a regular Si-O bond near the interface of HfO2/SiO2 on Si0.75Ge0.25(001) strained to Si, 1.7 Å into the amorphous SiO2 from interface 1, the upper (001) face of Si0.75Ge0.25 against SiO2, total charge 0, reaction: among the atoms of Si-O + H2O, a step that breaks Hf-O and O-H and forms O-H and Si-O / RPBE (remark: one path at one site in one model; a more direct path may be much lower; an end point may not be fully relaxed; not checked against measurements) / ΔETS vs. neutral site + H2O(g): 1.80 eV
regular Hf-O bond in the interfacial region of orthorhombic Hf0.5Zr0.5O2(100) on amorphous Al2O3, 0.0 Å into the amorphous Al2O3 from interface 1, total charge 0, reaction: among the atoms of Hf-O + H2O, a step that breaks Al-O, Al-O, Al-O and O-H and forms Zr-O, Hf-O, Al-O, Al-O, Al-O and O-H / RPBE (remark: one path at one site in one model; a more direct path may be much lower; not checked against measurements) / ΔETS vs. neutral site + H2O(g): 1.87 eV